Computed values

Calculations on [In(CH₄N₂S)(H₂O)₅]3+ in water (octahedral, singlet, ligand bound by 1 S; ligand, in any protonation state: thiourea) with B3LYP-D4/C-PCM with 12 explicit outer waters yield a mean bond length from In to the ligand's S of 2.530 Å, a mean bond length from In to water of 2.226 Å, a number of hydrogen bonds donated to the outer waters of 13 and a number of hydrogen bonds accepted from the outer waters of 2.